Simulation summary

When aqueous [VO(H2O)5]²⁺ (octahedral, doublet) is calculated with B3LYP-D4/C-PCM with no outer waters, the V–O(oxo) bond distance is 1.573 Å, the shortest bond distance between vanadium and an aqua ligand is 2.045 Å and the max. vanadium–water bond length r(V–O_w) is 2.234 Å. We ran B3LYP-D4/C-PCM with no outer waters on aqueous [VO3(OH)]²⁻ (tetrahedral, singlet) and found that its V–O(oxo) bond distance is 1.678 Å and its d(V–OH) is 1.878 Å.